Fe3Sn in P63/mmc, No. 194; DFT (PBEsol); energy of formation 0.0 eV/atom
TiCo3Ni5 in Imm2, No. 44; DFT (PBEsol); energy of formation -0.1 eV/atom
Ag3HfF7 in Cm, No. 8; DFT (PBEsol); energy of formation -2.2 eV/atom
Zr2Si in P-62m, No. 189; PET-MAD-S 1.6 (machine-learned potential); energy of formation -0.8 eV/atom; vs lab value: Zr2Si (I4/mcm): formation enthalpy = -210 kJ/mol (298 K)